Calculated properties

compound	space group	case	theory	remark	result
CrRh5	C2/m	-	r²SCAN	-	total magnetic moment per atom 0.20 Bohr magnetons per atom
Y8HfTi3Sn4O28	P2/m	-	r2SCANh	-	computed band gap 4.34 eV
BaSr2SiO5	I4/mcm	-	r²SCAN	-	enthalpy of formation -3.22 eV/atom
Nb24B16P	I4/m	spin-restricted	r²SCAN	-	enthalpy of formation -0.58 eV/atom
CaNiAl4	Cmcm	-	r²SCAN	-	rms group velocity of electrons at the Fermi energy 7.86 10⁵ m/s; unscreened plasma frequency along a 6.22 eV; b-axis plasma frequency 3.84 eV; intraband plasma frequency for c-axis polarisation 5.36 eV
SrMgPt	Pnma	-	r²SCAN	-	B0 57 GPa
Cu2BeSiTe4	I-4	elements: metals	r²SCAN	-	ΔE for the lowest-energy site swap of two unlike atoms 0.36 eV
K3DyAs2S8	C2/c	interstitial Be	r2SCAN+rVV10, against HSE06's band edges	4f levels left out	donor depth below Ec 1.44 eV; acceptor level position above Ev 1.86 eV; ionisation energy of the defect's deepest level with respect to the closer band edge 1.33 eV
Cu2CdSnTe2S2(001) surface	Fmm2	-	the study of adsorption in HSE06+D4 (starting from r2SCAN+rVV10's structures)	-	energy change on sulfur adsorption using the HSE06 hybrid functional with Grimme's D4 dispersion 0.89 eV
Pd3Ag4	R-3m	-	r²SCAN	-	enthalpy of formation -0.07 eV/atom
Er3HfN4	Cmmm	-	r²SCAN	-	volumetric mass density 11.57 g/cm3; energy above the convex hull of competing phases 4 meV per atom; DOS at EF 0.13 per eV per atom
La2Mg2Sb3	C2/m	-	r2SCAN+rVV10	-	V/N 29.6 Å3/atom